Q: What does HSE give for tetragonal (P42/nmc) ZrO2 with Al on 12.5% of the cation sites and compensating vacancies on 3.12% of the O sites, with the dopants filling adjacent cation planes in turn, normal to the polar phase's a axis (no external stress, supercell composition Zr₂₈Al₄O₆₂) (remark: not checked against measurements; the tetragonal cell is distorted, and is tetragonal only on average)?
A: The orientationally averaged ε_∞ is 4.45.

Task: estimate the r²SCAN result for O-deficient t-HfO₂ (P42/nmc) with 3.12% of O sites vacant and uncompensated (no external stress, supercell composition Hf₃₂O₆₂) (remark: not checked against measurements).
Answer: orientationally averaged ε_∞ 5.07

Task: estimate the LDA result for the tetragonal (P42/nmc) phase of Hf₀.₅Zr₀.₅O₂ doped with Mg on 3.12% of cation sites, with 1.56% of the O sites vacant for charge compensation (on a (111) polar-phase template at +3% epitaxial strain, in its own energetically favored orientation, one Zr₁₆Hf₁₅MgO₆₃ quasirandom configuration) (remark: not checked against measurements; the tetragonal cell is distorted, and is tetragonal only on average).
Answer: orientationally averaged ε_∞ 5.23

Q: What does r2SCAN+rVV10 give for tetragonal P42/nmc Hf₀.₅Zr₀.₅O₂ with La and Ta substituting 6.25% and 6.25% of the cations, respectively (on a (001) polar-phase template at 0% epitaxial strain, in its own energetically favored orientation, one Hf₁₄Zr₁₄La₂Ta₂O₆₄ quasirandom configuration) (remark: not checked against measurements; the tetragonal cell is distorted, and is tetragonal only on average)?
A: The orientationally averaged ε_∞ is 4.91.